Computed values

According to r2SCAN meta-GGA, Y2Ni2Ag (space group P4/mbm) has an EFG V_zz (Ag) of 9.47 ×10²¹ V/m² and an Ag-site field-gradient asymmetry parameter of 0.00.
According to r²SCAN+rVV10, Rb2ZnI4 (space group P21/m) has an EFG V_zz (Zn) of 0.58 ×10²¹ V/m², a Zn-site field-gradient asymmetry parameter of 0.42, a size of the Zn NMR quadrupolar coupling C_Q of 1.72 MHz and a highest nuclear quadrupole resonance frequency of zinc of 0.501 MHz.
At the r2SCAN meta-GGA level, BaSr2Ga2Al3 (space group P6_3/mmc, No. 194) shows an EFG V_zz (Ba) of -2.44 ×10²¹ V/m², a Ba-site field-gradient asymmetry parameter of 0.00, a size of the Ba NMR quadrupolar coupling C_Q of 13.9 MHz, a highest nuclear quadrupole resonance frequency of barium of 6.96 MHz, an EFG V_zz (Sr) of 0.07 ×10²¹ V/m² and a Sr-site field-gradient asymmetry parameter of 0.00.
According to r²SCAN+rVV10, Cs3Sb2Br6Cl3 (space group P-3m1, No. 164) has an EFG V_zz (Sb) of -4.46 ×10²¹ V/m², a Sb-site field-gradient asymmetry parameter of 0.00, a size of the Sb NMR quadrupolar coupling C_Q of 58.5 MHz, a highest nuclear quadrupole resonance frequency of antimony of 17.6 MHz, an EFG V_zz (Br) of 30.6 ×10²¹ V/m² and a Br-site field-gradient asymmetry parameter of 0.00.
According to r2SCAN meta-GGA, Zn3Sn (space group P-1) has an EFG V_zz (Sn) of 4.86 ×10²¹ V/m² and a Sn-site field-gradient asymmetry parameter of 0.14.
At the r2SCAN meta-GGA level, La6IrIn2 (space group P-62m) shows an EFG V_zz (In) of 15.7 ×10²¹ V/m², an In-site field-gradient asymmetry parameter of 0.06, a size of the In NMR quadrupolar coupling C_Q of 293 MHz and a highest nuclear quadrupole resonance frequency of indium of 48.9 MHz.
According to r2SCAN meta-GGA, SnTaNbO6 (space group P-31c, No. 163) has an EFG V_zz (Sn) of -1.90 ×10²¹ V/m², a Sn-site field-gradient asymmetry parameter of 0.00, an EFG V_zz (Ta) of 4.07 ×10²¹ V/m², a Ta-site field-gradient asymmetry parameter of 0.00, a size of the Ta NMR quadrupolar coupling C_Q of 312 MHz and a highest nuclear quadrupole resonance frequency of tantalum of 66.9 MHz.
According to r2SCAN meta-GGA, Ir2AuB2 (space group I4/mmm, No. 139) has an EFG V_zz (B) of -1.41 ×10²¹ V/m², a B-site field-gradient asymmetry parameter of 0.00, a size of the B NMR quadrupolar coupling C_Q of 1.38 MHz and a highest nuclear quadrupole resonance frequency of boron of 0.692 MHz.
According to r²SCAN+U+rVV10, Cs3V2Cl9 (space group P63/mmc) has an EFG V_zz (V) of 7.17 ×10²¹ V/m², a V-site field-gradient asymmetry parameter of 0.00, a size of the V NMR quadrupolar coupling C_Q of 9.02 MHz and a highest nuclear quadrupole resonance frequency of vanadium of 1.93 MHz.
At the r2SCAN meta-GGA level, Sc2Cr4Ni3C3 (space group C2/c, No. 15) shows an EFG V_zz (Sc) of 1.94 ×10²¹ V/m², a Sc-site field-gradient asymmetry parameter of 0.43, a size of the Sc NMR quadrupolar coupling C_Q of 10.3 MHz and a highest nuclear quadrupole resonance frequency of scandium of 2.17 MHz.
According to r2SCAN meta-GGA, Rb4NaZn3F12 (space group Im-3m, No. 229) has an EFG V_zz (Rb) of 0.96 ×10²¹ V/m², a Rb-site field-gradient asymmetry parameter of 0.00, a size of the Rb NMR quadrupolar coupling C_Q of 3.10 MHz, a highest nuclear quadrupole resonance frequency of rubidium of 1.55 MHz, an EFG V_zz (Na) of 0.00 ×10²¹ V/m² and an EFG V_zz (Zn) of -2.88 ×10²¹ V/m².
According to r²SCAN+rVV10, Cs2Ag2ZrSe4 (space group C222, No. 21) has an EFG V_zz (Cs) of -3.49 ×10²¹ V/m², a Cs-site field-gradient asymmetry parameter of 0.53, a size of the Cs NMR quadrupolar coupling C_Q of 0.290 MHz, a highest nuclear quadrupole resonance frequency of cesium of 0.060 MHz, an EFG V_zz (Zr) of 0.136 ×10²¹ V/m² and a Zr-site field-gradient asymmetry parameter of 0.74.
At the r²SCAN+rVV10 level, Ba2NBr (space group R-3m, No. 166) shows an EFG V_zz (Ba) of -0.199 ×10²¹ V/m², a Ba-site field-gradient asymmetry parameter of 0.00, a size of the Ba NMR quadrupolar coupling C_Q of 1.13 MHz, a highest nuclear quadrupole resonance frequency of barium of 0.567 MHz, an EFG V_zz (N) of 0.89 ×10²¹ V/m² and a N-site field-gradient asymmetry parameter of 0.00.
According to r2SCAN meta-GGA, YMo2SiC (space group Cmcm) has an EFG V_zz (Si) of 2.08 ×10²¹ V/m², a Si-site field-gradient asymmetry parameter of 0.59, an EFG V_zz (C) of -3.51 ×10²¹ V/m² and a C-site field-gradient asymmetry parameter of 0.41.
At the r2SCAN meta-GGA level, CdGaIO6 (space group P-31c, No. 163) shows an EFG V_zz (I) of 2.34 ×10²¹ V/m², an I-site field-gradient asymmetry parameter of 0.00, a size of the I NMR quadrupolar coupling C_Q of 38.9 MHz, a highest nuclear quadrupole resonance frequency of iodine of 11.7 MHz, an EFG V_zz (O) of 13.7 ×10²¹ V/m² and an O-site field-gradient asymmetry parameter of 0.66.
According to r²SCAN+rVV10, CsYSn2Cl8 (space group P-1, No. 2) has an EFG V_zz (Sn) of -16.9 ×10²¹ V/m² and a Sn-site field-gradient asymmetry parameter of 0.30.